Calculated properties

compound; case; theory; remark; result
dissociation of adsorbed CHCCH into adsorbed CHC and CH on the Ni/Si-terminated NiSi(111) surface bearing 13.0 O atoms per nm²; slab area 1.16 × 10⁻¹⁴ cm² per cell; RPBE//rev-vdW-DF2; "the surface itself rearranges; the layer rearranges into a lower form than its reference; the layer has a lower arrangement that the search missed; the barrier may be too high, as the path starts above the reactants' lowest state; counts from the reactant's rearranged layer; the top may be too high, as its layer is in a higher form than the reactant's; may include a further rebuilding of the surface"; intrinsic activation energy of the surface step, from the adsorbed reactant 2.46 eV
reaction Ru(dmbd)(CO)3* → Ru(CH3C(CH2)C(CH2)CH2)(CO)3* + H* on Ru(10-15) precovered with 1.2 dmbd per nm²; 1.69 nm² cell, dmbd: 2,3-dimethylbutadiene; optB88-vdW//rev-vdW-DF2; "the same calculation in rev-vdW-DF2 missed its lab check on clean surfaces' barriers; an adsorbed state may be short-lived"; intrinsic activation energy of the surface step, from the adsorbed reactant 1.05 eV
HI(a) → H(a) + I(a) on the Ir(111) surface predosed with chlorine to a coverage of 7.8 atoms/nm²; slab area 1.03 × 10⁻¹⁴ cm² per cell; rev-vdW-DF2; "this method missed its lab check on clean surfaces' barriers; the layer rearranges into a higher form than its reference, and a lower one may exist; the search may have missed a lower arrangement of the layer"; "intrinsic activation energy of the surface step, from the adsorbed reactant 0.23 eV; reverse barrier referenced to the products adsorbed separately 1.02 eV"
surface reaction CH3C(CH3)NCCH2* → CH3CCH3* + CH2CN* on η2 CuAl(001) (Al/Cu termination, b < c < a setting); -; rev-vdW-DF2; this method missed its lab check; intrinsic activation energy of the surface step, from the adsorbed reactant 1.13 eV
the reaction CH3CH2OH* → CH2CH2OH* + H* on Mo(110) precovered with 2.3 (EtCp) per nm²; 1.75 nm² cell; r²SCAN+rVV10//rev-vdW-DF2; the same calculation in rev-vdW-DF2 missed its lab check on clean surfaces' barriers; "intrinsic activation energy of the surface step, from the adsorbed reactant 0.72 eV; reverse barrier referenced to the products adsorbed separately 1.17 eV; transition-state energy referenced to the vapour-phase reactant 0.16 eV"
the reaction SiH3CH3* → CH3* + SiH3* on Si/Ti-terminated C54-TiSi2(131) (axes a < b < c); -; optB88-vdW//rev-vdW-DF2; "the same calculation in rev-vdW-DF2 missed its lab check; a lower path, on which other bonds change too, may exist"; "intrinsic activation energy of the surface step, from the adsorbed reactant 1.20 eV; transition-state energy referenced to the vapour-phase reactant 0.10 eV"
step Rh(acac)3* → Rh(CH3C(O)CHC(CH2)O)(acac)2* + H* on the (211) face of rhodium precovered by 5.6 NH adsorbates per nm²; 1.78 nm² cell, acac: acetylacetonate; rev-vdW-DF2; this method missed its lab check on clean surfaces' barriers; intrinsic activation energy of the surface step, from the adsorbed reactant 0.69 eV
the reaction Al(C2H5)(Cp)* → Al(Cp)* + C2H5* on Al-terminated NiAl(100); -; optB88-vdW//rev-vdW-DF2; "the same calculation in rev-vdW-DF2 missed its lab check; an adsorbate's ring lies on the surface, and has nearly left its metal"; intrinsic activation energy of the surface step, from the adsorbed reactant 0.69 eV
the reaction SiH2I2* → SiH2I* + I* on Si-terminated tetragonal WSi2(112) precovered with 9.6 CO per nm²; 1.24 nm² cell; RPBE//rev-vdW-DF2; "the surface itself rearranges; the layer rearranges into a lower form than its reference; an adsorbed state may be short-lived; the layer has a lower arrangement that the search missed; the barrier may be too high, as the path starts above the reactants' lowest state; counts from the reactant's rearranged layer; the top may be too high, as its layer is in a higher form than the reactant's; the search may have missed a lower arrangement of the layer; may include a further rebuilding of the surface; the layer is metastable; only an estimate, as no saddle converged; the reactant is unbound in this method, so this means little"; intrinsic activation energy of the surface step, from the adsorbed reactant 1.78 eV
Al(C2H5)Cl(ads) → AlCl(ads) + C2H5(ads) on Al-terminated ZrAl3-type ZrAl3(110); -; RPBE//rev-vdW-DF2; -; intrinsic activation energy of the surface step, from the adsorbed reactant 0.43 eV
the reaction AlH(acac)* → Al(acac)* + H* on Al-terminated Ni2Al3(10-11); acac: acetylacetonate; r²SCAN+rVV10//rev-vdW-DF2; "the same calculation in rev-vdW-DF2 missed its lab check; an earlier saddle may be higher"; intrinsic activation energy of the surface step, from the adsorbed reactant 0.75 eV
reaction SiN(CH3)2* → N(CH3)2* + Si* on Mo/Si-terminated tetragonal MoSi2(110); -; r²SCAN+rVV10//rev-vdW-DF2; the same calculation in rev-vdW-DF2 missed its lab check; intrinsic activation energy of the surface step, from the adsorbed reactant 0.71 eV